Simulation summary

Q: What does RPBE give for AlB2 (P6/mmm) (remark: not checked against measurements)?
A: The specific Sharvin conductance, (0001) plane is 1.02 ×10¹⁵ S/m², the specific Sharvin conductance, (10-10) plane is 0.761 ×10¹⁵ S/m², the specific Sharvin conductance, (11-20) plane is 0.724 ×10¹⁵ S/m², the specific Sharvin conductance, (10-11) plane is 0.837 ×10¹⁵ S/m² and the mean ballistic G/A, averaged over all planes is 0.834 ×10¹⁵ S/m².

Task: estimate the rev-vdW-DF2 result for cyclo[C(CHCH)CHCHCHCHCH]* → cyclo[C(CCH)CHCHCHCHCH]* + H* on Mo(110).
Answer: stretched C-H bond length in the TS geometry (bond breaking) 1.48 Å, abs(ν_imag) at the TS, rigid slab 821 cm^-1, Q_ads^TS (Bader, net) -1.94 e and ΔE_ZPE‡ for the forward reaction -0.14 eV

Q: What does HSE06 on r²SCAN geometries give for a Zn atom (bonded to 4 O; 3.84 Å from the defect) at an O vacancy (charge +2; the missing O was bonded to 2 In and 1 Ga; nearest metals In at 2.1 Å, In at 2.5 Å, Ga at 2.6 Å, Ga at 3.2 Å and Zn at 3.6 Å) in low-density amorphous InGaZnO4 (5.53 g/cm³) (remark: such values missed their lab check; a learned potential made the glass; includes a lasting rearrangement of the glass; the sign means little, as η is near 1)?
A: The ⁶⁷Zn quadrupole coupling constant (C_Q) is 17.8 MHz.

Task: estimate the DD-PBE0 on HSE06 geometries result for a substitutional P impurity at the N site next to an interstitial F atom in GaN (gallium mononitride) (charge 0, spin 1/2, about Cs symmetry, nucleus: Ga with 4 N at 1.96 to 1.98 Å, 3.18 Å from the atom with the most spin) (remark: this charge is never the stable one).
Answer: CQ(⁶⁹Ga) -5.90 MHz and net spin within the atom's Voronoi cell 0.000 electrons